Calculated properties

compound & case & theory & remark & result \\
\hline
6-layer WSe2 stacked AbA BcB AbA BcB CaC BcB from bottom to top & atomic planes listed from the bottom, A/B/C for anions and a/b/c for cations & optB86b-vdW & not checked against measurements & unit-cell parameter frozen at the single-layer value 3.297 angstrom; Δφ (electrostatic potential in vacuum, above minus below) -50.8 mV; out-of-plane 2D polarisation (positive upwards) -0.450 pC/m \\
a bilayer of α-In2Se3-type In2S3 (fourfold side up) on α-In2Se3-type In2S3 (fourfold side down) sliding from AbBcA BaCcB to AbBcA CbAaC stacking & at -2% biaxial strain, sites lettered from the bottom, anions in capitals & optB86b-vdW & not checked against measurements; a layer's own planes slip at some shifts, so it may keep its form only by symmetry & a (constrained to the lattice constant of an identically strained monolayer) 3.805 angstrom; electrostatic potential step change (top − bottom, in vacuum) -23.3 mV; switchable out-of-plane polarization P_2D (half the absolute change in dipole per area) 0.103 pC/m; maximum interlayer shear stress 371 MPa \\